Calculated properties

SnZn2PbTe4 in Pmmm by HSE06 (remark: doubtful: it includes the strain energy of another functional's geometry) => formation energy -0.24 eV per atom
In4Na4As3P in P1 by LDA (remark: doubtful: it includes the strain energy of another functional's geometry) => formation energy -0.33 eV per atom
Sr4In2Ge2BiAs in Pm by mBEEF (remark: doubtful: it includes the strain energy of another functional's geometry) => formation energy -0.69 eV per atom
NbWGe in P4/nmm by revTPSS => formation energy -0.23 eV per atom
CaMnPH in P63mc by SevenNet-l3i5 (machine-learned potential) (remark: not the ground state) => formation energy -0.60 eV per atom
cesium tetraiodozincate in P21/m by PBEsol => formation energy -1.35 eV per atom
NiRu2Ti in I-4m2 by LDA (remark: doubtful: it includes the strain energy of another functional's geometry) => formation energy -0.24 eV per atom
Hf2NbCr3N6 in P3m1 by LDA (remark: doubtful: it includes the strain energy of another functional's geometry) => formation energy -1.27 eV per atom
SnCdAg2Se2Te2 in Aem2 by PBEsol => formation energy -0.16 eV per atom
Sc7InN8 in R-3m by r²SCAN => formation energy -1.92 eV per atom
NiZrSi2 in Cmcm by MACE-MPA-0 (machine-learned potential) => formation energy -0.75 eV per atom
SnRaLiNaSe4 in I-4 by PET-MAD-S 1.6 (machine-learned potential) => formation energy -1.30 eV per atom
GaCsTe2 in Ama2 by TPSS (remark: doubtful: it includes the strain energy of another functional's geometry) => formation energy -0.75 eV per atom
Cd2STe in R3m, ordered, space group R3m, 12% unlike pairs by SevenNet-l3i5 (machine-learned potential) => formation energy -0.52 eV per atom
Ti4Mn3Fe in I4/mmm, I4/mmm order with 42% unlike pairs by SCAN (remark: doubtful: it includes the strain energy of another functional's geometry) => formation energy -0.20 eV per atom
ZnCd2Sb2 in P3m1 by HSE06 => formation energy -0.02 eV per atom
Ir3Pt4Cu in P4/mmm by r2SCAN+rVV10 => formation energy 0.06 eV per atom
Al5Ni2RhCo2 in P4mm by mBEEF (remark: doubtful) => formation energy -0.85 eV per atom
Al7P2AsSb4 in R3m by LDA (remark: doubtful: it includes the strain energy of another functional's geometry) => formation energy -0.26 eV per atom
Ag3RhSr4 in R-3m by r2SCAN+rVV10 => formation energy -0.19 eV per atom
Ga2AlTi6N3 in C2/m by PET-MAD-S 1.6 (machine-learned potential) => formation energy -1.31 eV per atom
TaHfSe3Te in P3m1 by LDA => formation energy -0.95 eV per atom
CsRbF4 in I41/amd by PET-MAD-S 1.6 (machine-learned potential) => formation energy -1.86 eV per atom
In2B2As3P in Fmm2 by PBEsol => formation energy 0.16 eV per atom
Cd4SSe2Te in P4/mmm by r²SCAN => formation energy -0.58 eV per atom
HgN3 in P21/c by PET-OMat-S+D3(BJ) (machine-learned potential) => formation energy 0.42 eV per atom; vs measured: formation enthalpy 594.1 kJ/mol for Hg2(N3)2 (298 K)
Ta2Sc3N5O2 in I4/mmm by PBEsol => formation energy -1.67 eV per atom
In3Fe3Mn2 in Pmmm by r²SCAN => formation energy 0.11 eV per atom
CdBa5 in C2/m by SOGGA => formation energy -0.08 eV per atom
HfCdSiO5 in C2/c by r²SCAN => formation energy -2.94 eV per atom
Cd6PbSnSe6Te2 in Pm by PBEsol => formation energy -0.42 eV per atom
Ni2SiSe4 in Fd-3m by TPSS (remark: doubtful: it includes the strain energy of another functional's geometry) => formation energy -0.20 eV per atom